Compound, Space group, Case, Functional, Bader charge of O (ground state) [e], Change in the Bader charge of O (from the perfect crystal) [e]
monoclinic hafnium dioxide, "P21/c, no. 14", "Al–In defect pair (Al_{Hf}–In_{Hf}), charge -2, atom: O with 1 Al at 1.86 Å, 1 Hf at 2.08 Å and 1 In at 2.16 Å, 1.9 Å from the defect", r²SCAN, -1.41, -0.12